Computed values

formula & space group & theory & remark & heat of formation [eV per atom] \\
\hline
C5Ge7Si4 & Pm & HSE06 & doubtful: it includes the strain energy of another functional's geometry & 0.59 \\